Computed values

* HfO2 in the orthorhombic Pbcn structure with 3.12% Ca on the cation sublattice and 1.56% charge-compensating vacancies on the O sublattice, clamped to the polar phase's (111) plane at +3% biaxial strain, in its own lowest orientation, one quasi-random Hf31CaO63 cell: r2SCAN+rVV10 average Bader charge of Ca 1.59 e, average Bader charge of Hf 2.73 e, average Bader charge of O -1.37 e
* monoclinic (P21/c) ZrO2 with Ca on 3.12% of the cation sites and compensating vacancies on 1.56% of the O sites, clamped to the polar phase's (001) plane at -2% biaxial strain, in its own lowest orientation, one quasi-random Zr31CaO63 cell: r2SCAN+rVV10 average Bader charge of Ca 1.56 e, average Bader charge of Zr 2.67 e, average Bader charge of O -1.34 e
* Ca-doped m-Hf0.5Zr0.5O2 (P21/c), 3.12 cat% Ca, with 1.56% compensating O vacancies, clamped to the polar phase's (001) plane at -1% biaxial strain, in its own lowest orientation, one quasi-random Zr16Hf15CaO63 cell: r2SCAN+rVV10 average Bader charge of Ca 1.57 e, average Bader charge of Hf 2.71 e, average Bader charge of Zr 2.68 e, average Bader charge of O -1.35 e
* polar o-ZrO2 with 6.25% of the cations replaced by Ca and 3.12% of the O sites left vacant as compensation, stress-free, one quasi-random Zr30Ca2O62 cell: r2SCAN+rVV10 (remark: the polar phase is strongly distorted) average Bader charge of Ca 1.60 e, average Bader charge of Zr 2.69 e, average Bader charge of O -1.35 e
* Ca/Mo co-substituted ZrO2 (monoclinic, P21/c) with cation fractions of 3.12% and 3.12%, respectively, stress-free, one quasi-random Zr30CaMoO64 cell: r2SCAN+rVV10 average Bader charge of Ca 1.57 e, average Bader charge of Zr 2.68 e, average Bader charge of Mo 2.85 e, average Bader charge of O -1.33 e